(1 0 0) tetragonal Pt2Si surface, 9.9 Å film by DFT-PBE -> density of electronic states g(E) within roughly 0.2 eV on either side of the Fermi level 0.446 states/eV per atom
LiZnPTe3Se in P1 by HSEsol (remark: doubtful: the cells may differ in a second way, such as a distortion that only some of them made, so their differences needn't come from the stated change) -> computed bandgap 1.2 eV
Ruddlesden-Popper Ba2PbO4 in I4/mmm, (001) surface, 6.6 Å film by DFT-PBEsol -> valence band maximum below the vacuum level 3.8 eV
HfCuGe in I4/mmm, (001) surface, 13.3 Å film by revPBE -> computed bandgap 0.0 eV
MgNiF4 (magnesium nickel fluoride) in Cmmm, no. 65 by DFT-PBE -> electron effective mass 2.22 m0
(1 0 0) tetragonal rutile VO2 surface, 11.3 Å film by RPBE (remark: doubtful: it includes the strain energy of another functional's geometry) -> surface formation energy 0.3 J m-2
GaAsP2Se6 in R3, sheet, 4 layers by optB88-vdW (remark: doubtful) -> EA 4.6 eV
CsBr in I4/mmm, Te substituting for Br, under -1.5% of biaxial strain in the (001) plane, 1 in 16 by DFT-PBE -> unit-cell edge length a 5.145 angstrom, unit-cell edge length c 7.489 angstrom, average distance from the dopant site to its 6 nearest neighbors 3.782 angstrom, relative change in mean atomic volume 0.761 %
(11-20) AlBNP surface in P3m1, no. 156, 6.3 Å film by DFT-PBE -> valence band maximum below the vacuum level 5.3 eV
MoReS4 (molybdenum rhenium sulfide) in Pm, no. 6, two-dimensional crystal, 2 layers by r²SCAN+D3(BJ) -> average nearest-neighbor distance 2.382 angstrom, geometric thickness (center to center of the outermost atoms) 9.372 angstrom, average spacing between neighboring layers 6.145 angstrom
Bi2Te3 (bismuth telluride) in R-3m, no. 166, two-dimensional crystal, 1 layer by DFT (LDA) -> mh* (harmonic average over directions) 0.554 m0
SrFe2As2 in I4/mmm, (101) surface, 3.7 Å film by DFT-PBEsol (remark: doubtful) -> computed bandgap 0.3 eV
B1 ScN by DFT-HSE06 -> computed bandgap 0.9 eV; vs measured: band gap = 0.9 eV
VPtS4 (vanadium platinum sulfide) in P-3m1, no. 164, Fe dopant on a Pt site (Fe_Pt), 1 in 4 by r²SCAN+rVV10 -> density of electronic states g(E) within roughly 0.4 eV on either side of the Fermi level 0.468 states/eV per atom, spin polarisation in the vicinity of the Fermi level 44.21 %, total magnetic moment per cell 5.986 μ_B, largest single-site spin moment (m_max) 1.934 μ_B
ordered GeS0.5Te0.5 in R3m, no. 160 by PET-OMat-S (machine-learned potential) -> volume 25 Å^3/atom
SnPtSe2S2, two-dimensional crystal by DFT (LDA) (remark: doubtful: it includes the strain energy of another functional's geometry) -> alloy formation energy referenced to the corresponding SnPtSe4 and SnPtS4 sheets -8.889 meV/atom